Computed values

Formula, Space group, System, Method, Bader charge of Si (at the transition state) [e], Magnetic moment of Si (at the transition state) [μB], Relaxation volume (at the transition state) [Å³], Shortest Si-Ru distance (at the transition state) [Å], Shortest Si-Ti distance (at the transition state) [Å]
cubic RuTi intermetallic, Pm3̄m, "vacancy-mediated Si diffusion, Ti-site substitutional–vacancy pair, vacancy also on the Ti site", r²SCAN, 0.17, 0, -5.4, 2.60, 2.98